Simulation summary

Crystal; System; Functional; Remark; Result
Al(N(CH₃)₂)Cl₂ adsorbed on Al/Rh-terminated RhAl(110); -; rev-vdW-DF2; this method missed its lab check; "energy of adsorption (negative = exothermic) -2.37 eV; reaction energy of formation from solid aluminum and the gases CH₄, NH₃, HCl and H₂ -2.91 eV"
HNMe2 adsorbed on a free monolayer of h-BN; adsorbed as the whole molecule, 0.74 per square nanometre; HSE06-D3//r2SCAN+rVV10; not checked against measurements; adsorption energy, defined as E(adsorbate/surface) − E(surface) − E(free adsorbate) -0.32 eV
ZrCl₄(ads) on bare β-phase Ga₂O₃(010); adsorbed as the whole molecule, 0.73 per square nanometre; HSE06-D3//r2SCAN+rVV10; "not checked against measurements; the surface is metastable, as it has a lower form; at best metastable, as a reacted form is lower in r2SCAN+rVV10; a bond of the surface opens"; adsorption energy, defined as E(adsorbate/surface) − E(surface) − E(free adsorbate) -4.05 eV
AlCl₃ on free-standing monolayer MoS₂ with 1/16 of the top-layer S atoms removed; adsorbed as the whole molecule, 0.72 per square nanometre; HSE06-D3//r2SCAN+rVV10; "not checked against measurements; counts from the monomer, though the vapour can be largely dimers"; adsorption energy, defined as E(adsorbate/surface) − E(surface) − E(free adsorbate) -1.19 eV
SiH2(NEt2)2 adsorbed on Si(100)-(2×1), with one H on each dimer atom; adsorbed as the whole molecule, 0.42 per square nanometre; HSE06-D3//r2SCAN+rVV10; not checked against measurements; adsorption energy, defined as E(adsorbate/surface) − E(surface) − E(free adsorbate) -0.76 eV
atomic F adsorbed on α-quartz SiO2(0001) with 9.7 F per nm²; coverage of 0.70 nm⁻²; r2SCAN+rVV10; "not checked against measurements; a bond of the surface opens"; "adsorption energy, defined as E(adsorbate/surface) − E(surface) − E(free adsorbate) -0.95 eV; E_ads (vs. ½ F₂) -0.09 eV"
TiI₄(ads) on clean Ir(111); adsorbed as the whole molecule, 0.98 per square nanometre; r2SCAN+rVV10; "this method missed its lab check; partly dissociated, with a bond stretched by over 18%; at best metastable, as a reacted form is lower in r2SCAN+rVV10"; adsorption energy, defined as E(adsorbate/surface) − E(surface) − E(free adsorbate) -4.52 eV
MeSH adsorbed on hydroxylated α-Al2O3(0001), with 15.3 bridging OH per nm²; adsorbed as the whole molecule, 0.73 per square nanometre; rev-vdW-DF2//r2SCAN+rVV10; not checked against measurements; adsorption energy, defined as E(adsorbate/surface) − E(surface) − E(free adsorbate) -0.45 eV
SiI4 adsorbed on Si-terminated tetragonal MoSi2(112); -; rev-vdW-DF2; "this method missed its lab check; an adsorbate has partly split; some starts fell apart, so it may be short-lived"; "energy of adsorption (negative = exothermic) -2.08 eV; formation energy E_f with respect to gaseous HI, SiH₄ and H₂ -4.74 eV"
Co(CO)₃(NO) adsorbed on Co-precovered (2.7 nm⁻²) Si-terminated CoSi₂(111); 1.12 nm² surface supercell; rev-vdW-DF2; "this method missed its lab check on clean surfaces; an adsorbed state may be short-lived; it may split as it lands"; energy of adsorption (negative = exothermic) -2.02 eV
HBr on non-crystalline Si₃N₄ with surface densities of 4.3 NH₂ and 4.3 NH per nm²; adsorbed as the whole molecule, 0.86 per square nanometre; rev-vdW-DF2//r2SCAN+rVV10; "not checked against measurements; one small patch, and a learned potential made the glass; the surface is metastable, as it has a lower form; at best metastable, as a reacted form is lower in r2SCAN+rVV10"; adsorption energy, defined as E(adsorbate/surface) − E(surface) − E(free adsorbate) -0.31 eV
surface-bound CuI on aluminum-terminated θ-CuAl₂(001); -; r2SCAN+rVV10//rev-vdW-DF2; the same calculation in rev-vdW-DF2 missed its lab check; "energy of adsorption (negative = exothermic) -3.51 eV; formation energy relative to Cu(s), HI(g) and H₂(g) -1.50 eV"